DFT results

* the aqueous cleavage of the Ge-Ge bond of GeH2(GeH3)-GeH3 (a cluster model of germanium) by water (helped by NH3), 3 further explicit waters, etchant at 1 mol/L, direct path with no adduct: ωB97M-V/SMD//B3LYP-D4 (remark: this method missed its lab check) electronic energy of the pre-reaction complex with respect to the separated reactants -29.5 kJ mol⁻¹, electronic energy change from the separated reactants to the intermediate in which the bond is broken and the central atom bears a new group 58.5 kJ mol⁻¹, TS2 electronic energy (H transfer, vs. free reactants) 100.9 kJ mol⁻¹, relative electronic energy of the product complex (separated reactants set to zero) 0.7 kJ mol⁻¹
* Co solute at the Σ13(320)[001] symmetric tilt grain boundary of fcc Cu, 1.45 solute atoms per nm²: RPBE (remark: the same calculation in r2SCAN missed its lab check; the solute's site lies off the boundary plane) segregation energy at the most stable site, relative to the most stable site in bulk Cu (negative = bound) 0.12 eV